Task: estimate the r²SCAN+rVV10 result for a substrate-free HfO2 film 6 cation layers thick, cut parallel to the (100) plane of the monoclinic P21/c crystal (with 1 HCl taken up on each face per 27 Å² cell) (remark: not checked against measurements; sensitive to the arrangement of H; the k-mesh can miss a band edge).
Answer: IP (average of both sides) 8.32 eV, electron affinity referenced to the mean vacuum level of the two surfaces 4.07 eV and theoretical E_gap (counting any surface states) 4.25 eV

Task: estimate the r²SCAN+rVV10 result for one Ar atom in vitreous GeS2 (at one cell's lowest site, centred 3.77 Å from the nearest atom of the undisturbed glass, closest contact Ar to S 3.76 Å) (remark: not checked against measurements; a learned potential made the glass).
Answer: gas insertion energy E_ins (w.r.t. the free gas, negative for binding) -0.25 eV and ZPE correction to E_sol 0.01 eV

Q: What does PBEsol on r²SCAN geometries give for vacancy-assisted W migration in titanium diboride in P6/mmm, hexagonal (on Ti's site, paired with a vacancy of Ti) (remark: not checked against measurements; activation energies built on it missed their lab check)?
A: The migration barrier within the (001) plane is 7.96 eV, the upper bound on the migration barrier for three-dimensional diffusion is 10.32 eV and the highest saddle-point energy for solute jumps, relative to the most stable solute–vacancy pair is 7.96 eV.

Task: estimate the r²SCAN-D4//ωB97X-D3(BJ) result for the gas-phase reaction MoOF4 + SiH(OSiH3)3 → MoH(OSi(OSiH3)3)F4 (second reactant: a molecular model of a hydride; surface modeled: silica) (remark: not checked against measurements).
Answer: ΔH‡ (298 K, singlet path, vs. separated reactants) 101.3 kJ mol⁻¹